MACE-MPA-0+D3(BJ) (machine-learned potential) gives the point defect Si_Ge in Hf2TiGeO8 (Cmmm) (1 in 4) (remark: doubtful) a substitution energy of -2.47 eV. HISS predicts that V3PN(110) surface (Cmcm) (5.9 Å film) has a D(E) averaged from about 0.2 eV below to about 0.2 eV above EF of 0.463 states/eV per atom.